Simulation summary

Q: What does r2SCAN ΔSCF on HSE06 geometries give for an O atom (bonded to 3 Si at 1.79 to 1.85 Å; 4.3 Å from the defect's centre; 4.5 Å into the amorphous SiO2 from the interface) at an O vacancy (charge +2; 5.5 Å into the amorphous SiO2 from the interface) in a stack of SiO2/GaN(1-100) (remark: atoms' shifts narrowly missed their lab check; one small model of the interface)?
A: The defect-induced shift in the O 1s binding energy of the same atom is 3.12 eV.